First-principles data

C2H4 adsorbed on Ir(111) by detailed balance with unit sticking on RPBE//rev-vdW-DF2 (remark: the same calculation in rev-vdW-DF2 missed its lab check on binding energies) → log10 k_des(200 °C) in s⁻¹ 11.0, log10 k_des(300 °C) in s⁻¹ 12.0, log10 k_des(400 °C) in s⁻¹ 12.7
CH3F adsorbed on the Si-terminated C54 TiSi2(111) surface by detailed balance with unit sticking on rev-vdW-DF2 (remark: this method missed its lab check on binding energies) → log10 k_des(200 °C) in s⁻¹ 12.4, log10 k_des(300 °C) in s⁻¹ 12.5, log10 k_des(400 °C) in s⁻¹ 12.6
adsorbed Rh(CH2CHCH2)(CO)2 on Al/Rh-terminated RhAl(110) by detailed balance with unit sticking on RPBE//rev-vdW-DF2 (remark: the same calculation in rev-vdW-DF2 missed its lab check on binding energies) → log10 k_des(200 °C) in s⁻¹ 3.7, log10 k_des(300 °C) in s⁻¹ 6.3, log10 k_des(400 °C) in s⁻¹ 8.1
SiCl3I/HfSi(210) (Si termination, lattice parameters b < c < a) by detailed balance with unit sticking on rev-vdW-DF2 (remark: this method missed its lab check on binding energies; an adsorbate has partly split) → log10 k_des(200 °C) in s⁻¹ -5.6, log10 k_des(300 °C) in s⁻¹ -1.8, log10 k_des(400 °C) in s⁻¹ 0.8
AlH(CH3)Cl adsorbed on the Al-terminated Al3Ti(110) surface by detailed balance with unit sticking on RPBE//rev-vdW-DF2 (remark: the same calculation in rev-vdW-DF2 missed its lab check on binding energies; some starts fell apart, so it may be short-lived) → log10 k_des(200 °C) in s⁻¹ 6.1, log10 k_des(300 °C) in s⁻¹ 8.1, log10 k_des(400 °C) in s⁻¹ 9.4
Ru(PhEt)(chd) adsorbed on Ru(0001), PhEt: ethylbenzene, chd: 1,3-cyclohexadiene by detailed balance with unit sticking on r2SCAN+rVV10//rev-vdW-DF2 (remark: the same calculation in rev-vdW-DF2 missed its lab check on binding energies) → log10 k_des(200 °C) in s⁻¹ -7.5, log10 k_des(300 °C) in s⁻¹ -3.1, log10 k_des(400 °C) in s⁻¹ 0.0
adsorbed CH3Cl on Al/Ir-terminated IrAl(110) by detailed balance with unit sticking on optB88-vdW//rev-vdW-DF2 (remark: the same calculation in rev-vdW-DF2 missed its lab check on binding energies) → log10 k_des(200 °C) in s⁻¹ 11.3, log10 k_des(300 °C) in s⁻¹ 11.9, log10 k_des(400 °C) in s⁻¹ 12.3
Al(C2H5)2Cl on Al-terminated gamma-TiAl(110) by detailed balance with unit sticking on optB88-vdW//rev-vdW-DF2 (remark: the same calculation in rev-vdW-DF2 missed its lab check on binding energies; some starts fell apart, so it may be short-lived) → log10 k_des(200 °C) in s⁻¹ 3.1, log10 k_des(300 °C) in s⁻¹ 5.7, log10 k_des(400 °C) in s⁻¹ 7.5